- the reaction CH3CH2I* → C2H5* + I* on Mo(110) precovered with 4.5 N(CH3)2 per nm², 1.12 nm² cell: r2SCAN+rVV10//rev-vdW-DF2 (remark: the same calculation in rev-vdW-DF2 missed its lab check on clean surfaces' barriers; the layer rearranges into a higher form than its reference, and a lower one may exist; the barrier may be too low, as DFT didn't follow the whole path; the top lies below the separated reactants or products) reverse reaction barrier with respect to separately adsorbed products 1.85 eV
- CH<sub>3</sub>OH* dissociation to CH<sub>2</sub>OH* + H* on C<sub>2</sub>H<sub>5</sub>/Ru(10-15) with 5.9 C<sub>2</sub>H<sub>5</sub> species/nm², cell cross-section 1.35 nm^2: r2SCAN+rVV10//rev-vdW-DF2 (remark: the same calculation in rev-vdW-DF2 missed its lab check on clean surfaces' barriers; the layer rearranges into a higher form than its reference, and a lower one may exist; the layer rearranges into a lower form than its reference; the layer has a lower arrangement that the search missed; the barrier may be too high, as the path starts above the reactants' lowest state; the search may have missed a lower arrangement of the layer) reverse reaction barrier with respect to separately adsorbed products 1.17 eV
- the reaction CO2* → CO* + O* on Rh(111) precovered with 9.9 O per nm², 1.01 nm² cell: RPBE//rev-vdW-DF2 (remark: the layer rearranges into a higher form than its reference, and a lower one may exist; the search may have missed a lower arrangement of the layer) reverse reaction barrier with respect to separately adsorbed products 1.05 eV